Compound & Symmetry & Case & Theory & Result \\
\hline
Nb2Zr3Ge3 & P6_3/mcm & (0001) surface & r²SCAN & vacuum work function 3.5 eV \\
NdCuO2 & R-3m & - & r²SCAN & ion-clamped dielectric constant (r²SCAN) 4.64 \\
La3NiCl3 & I4132 & - & r2SCAN+rVV10 & ρ 4.82 g/cc; atomization energy per atom 4.82 eV atom⁻¹; N(EF) 0.523 per eV per atom \\
CaLiAs & Pnma & - & r²SCAN & volume per atom 20 Å^3/atom \\
NaSbI4 & C2/m & - & strained cells' stresses (r2SCAN+rVV10) & P-wave modulus (AMSET input) 23 GPa \\
monoclinic Mo2HfO8 & C2/c & - & r²SCAN & net magnetization 0.0 μB per atom \\
YbTe & Fm-3m & - & r²SCAN & formation energy -1.8 eV atom⁻¹ \\
alpha-SrCN2 & - & - & AMSET (on r2SCAN's bands) & electron mobility in the photodiode 16.3 cm²/Vs; hole mobility in the photodiode 5.8 cm²/Vs \\
Cd2TeS & I-42d & - & a model fitted to full electron-phonon transport (PBEsol, on bands fitted to HSE06's) & optimized power factor S²σ for electron doping (directional mean, model calibrated on full matrix elements) 5.7 μW/(cm K²) \\
Ir2ThSi2 & P4/nmm & (100) surface & r²SCAN & vacuum work function 4.2 eV \\
Pt2HfCa & P4/mmm & - & linear response in r2SCAN & electron-phonon coupling strength 0.36 \\
In4Se3S2 & C2/m & - & anisotropic Eliashberg theory in r2SCAN & anisotropic Eliashberg Tc with the r2SCAN functional (incl. SOC correction, if any) 1.1 K \\
Zr4ScN & C2/c & (100) surface & r²SCAN & surface energy σ 1.6 J m⁻² \\
Sn2Li4H & Cmmm & - & r²SCAN & ρ 3.82 g/cc; ΔE vs. competing phases 12 meV atom⁻¹; atomization energy per atom 2.56 eV atom⁻¹; N(EF) 0.12 per eV per atom \\
Na4SiO4 & P-1 & - & HSE & theoretical VBM–CBM gap 5.0 eV \\
Ga2Ca3O6 & P2_1 & - & HSE & theoretical VBM–CBM gap 4.7 eV \\